Calculated properties

formula & space group & case & method & density of states within about 0.4 eV of the Fermi energy [states/eV per atom] \\
\hline
PtCuAl4 & C2/m & neutral Pt-on-Al antisite (next to 1 Cu and 3 Pt), 36-atom cell & DFT-LDA & 0.357 \\